Calculated properties

QSGW with the vertex gives half-Heusler ZrIrAs (space group F-43m) a fundamental gap from vertex-corrected quasiparticle self-consistent GW of 0.89 eV and a lowest direct QP bandgap (QSGW incl. vertex correction) of 0.89 eV.